DFT results

We ran PBEsol on r2SCAN+rVV10 geometries on a freestanding Hf0.5Zr0.5O2 membrane with (101) faces and 6 cation layers, derived from the tetragonal P42/nmc polymorph (indexed on a 3.6 × 3.6 × 5.2 Å cell, Hf and Zr in alternate planes, bare, doped with 1 Ti for Hf per 45 Å² cell, dopants in the second cation layer) (remark: not checked against measurements) and found that its ΔE_sol (host + rutile TiO2 → doped host + monoclinic HfO2) is 0.046 eV per Ti and its change in vacuum-level discontinuity on dopant incorporation (surface near the dopants minus remote surface) is 0.05 eV. We ran GGA-PBEsol on C randomly substituted for Si in Co1 Si2 (#225) (2.9 per 100 lattice sites, or 4% of the Si sites) (remark: many defects may have changed form on relaxing) and found that its typical C–C nearest-neighbor distance is 4.01 Å, its typical shortest C–Co distance for each C atom is 1.90 Å, its typical shortest C–Si distance for each C atom is 2.25 Å, its typical Co–Co nearest-neighbor distance is 3.63 Å, its typical shortest Co–Si distance for each Co atom is 2.26 Å and its typical Si–Si nearest-neighbor distance is 2.57 Å. When Cr(CO)6/(2×2)-O/Ir(111) with a quarter monolayer of fcc-site O (coverage 0.98 per nm², intact) is calculated with r2SCAN+rVV10 (remark: at best metastable, as a reacted form is lower in r2SCAN+rVV10), the shortest non-bonded adsorbate O to surface Ir distance is 2.94 Å. When CoSn-type RhPb is calculated with HSE (remark: not checked against measurements; the lattice has imaginary phonons at 295 K in one or more functionals), the ρ₀λ product along a (constant mean free path approximation) is 52.9 ×10⁻¹⁶ Ω m², the resistivity–mean free path product for transport along c, constant-λ approximation is 6.75 ×10⁻¹⁶ Ω m² and the directionally averaged resistivity–mean free path product, constant-λ approximation is 16.1 ×10⁻¹⁶ Ω m². We ran HSE06 ΔSCF on r2SCAN+rVV10 geometries on an O atom (in C3H9O3Si; bonded to C and Si; accepting an H bond from O) of the adsorbed product of the step O-H* + SiPh(OMe)3 → O-Si(OMe)3* + C6H6 on non-crystalline SiO2 carrying 4.1 OH per nm² of surface (coverage 0.69 per nm²) (remark: not checked against measurements; one small patch, and a learned potential made the glass; the surface is metastable, as it has a lower form; the product may have lower forms) and found that its core-level O 1s binding-energy shift (relative to O bonded to C and Si in gaseous SiPh(OMe)3) is 0.72 eV. When the gas-phase reaction AlH2(NEtMe) → AlH2 + NEtMe is calculated with a collision-limit estimate on ωB97M(2)//PBE0-D3(BJ) (remark: not checked against measurements), the common logarithm of an upper bound on the high-pressure-limit rate constant in s⁻¹ at 200 °C is -25.5, the common logarithm of an upper bound on the high-pressure-limit rate constant in s⁻¹ at 300 °C is -17.8 and the common logarithm of an upper bound on the high-pressure-limit rate constant in s⁻¹ at 400 °C is -12.5. We ran HSE06 (relaxed in HSE06) on V_O in a-In-Zn-O (In:Zn = 1:5) (Fermi level at the conduction band minimum, against ½O2) (remark: a learned potential made the glass; not checked against measurements) and found that its site-to-site variation (standard deviation) of ΔH_f for the defect with charge +2 is 0.63 eV. We ran HSE06 on r2SCAN geometries on a Zn atom (neighbours O at 1.92, 1.96 and 1.97 Å; H at 1.68 and 1.78 Å; nearest metal Ga at 3.10 Å; 1.68 Å from the defect) at an O vacancy holding two H (charge +1; as two H on metals; the missing O was bonded to 2 Ga and 1 Zn; nearest metals Ga at 2.0 Å, Zn at 2.0 Å, Ga at 2.4 Å, Zn at 3.1 Å and Ga at 3.2 Å) in a-Ga-Zn-O (cation ratio Ga:Zn = 1:1) (remark: a learned potential made the glass; the structure isn't a minimum in HSE06; the isotropic part lacks core polarization; this form is never the stable one in HSE06) and found that its isotropic value of the ⁶⁷Zn hyperfine A tensor is -36.4 MHz, its ⁶⁷Zn hyperfine principal value (smallest in magnitude) is -25.4 MHz, its intermediate-magnitude principal value of the ⁶⁷Zn hyperfine tensor is -36.2 MHz and its principal ⁶⁷Zn hyperfine coupling constant of largest magnitude is -47.7 MHz.